DFT results

HSE predicts that a Zr<sub>i</sub> center in diamond cubic Si (charge 0, spin 1, about C3v symmetry, nucleus: Si with 4 Si at 2.31 to 2.47 Å and 1 Zr at 2.53 Å, 2.53 Å from the atom with the most spin, mean of 3 alike) (remark: the ground state is unsure; not fully relaxed; the isotropic part lacks core polarization) has a ²⁹Si isotropic hyperfine coupling constant of -6.01 MHz and an A<sub>dip</sub>(²⁹Si) (A∥ = A<sub>iso</sub> + 2A_dip) of -1.10 MHz.

PBEsol on HSE06 geometries predicts that the O<sub>i</sub>-N<sub>i</sub> associate in 4H-SiC (4H polytype, charge 0, spin 1/2, about Cs symmetry, nucleus: Si with 4 C at 1.84 to 1.89 Å, 2.67 Å from the atom with the most spin, mean of 2 alike) (remark: this charge is never the stable one; the isotropic part lacks core polarization) has a ²⁹Si isotropic hyperfine coupling constant of -87.6 MHz and an A<sub>dip</sub>(²⁹Si) (A∥ = A<sub>iso</sub> + 2A_dip) of -14.2 MHz.

r2SCAN on HSE06 geometries gives the H<sub>i</sub>-P<sub>Si</sub> associate in beta-Si<sub>3</sub>N<sub>4</sub> (charge -1, spin 1/2, about C1 symmetry, nucleus: Si with 4 N at 1.74 to 1.75 Å, 3.0 Å from the atom with the most spin) (remark: this charge is never the stable one; the isotropic part lacks core polarization) a ²⁹Si isotropic hyperfine coupling constant of -34.5 MHz and an A<sub>dip</sub>(²⁹Si) (A∥ = A<sub>iso</sub> + 2A_dip) of -1.69 MHz.

PBEsol on HSE06 geometries gives the H<sub>i</sub>-B<sub>Si</sub> associate in α-quartz SiO<sub>2</sub> (P3<sub>2</sub>21, #154) (charge -1, spin 1/2, about C1 symmetry, nucleus: Si with 4 O at 1.58 to 1.63 Å, 2.37 Å from the atom with the most spin) (remark: this charge is never the stable one; the isotropic part lacks core polarization) a ²⁹Si isotropic hyperfine coupling constant of 5.42 MHz and an A<sub>dip</sub>(²⁹Si) (A∥ = A<sub>iso</sub> + 2A_dip) of -0.61 MHz.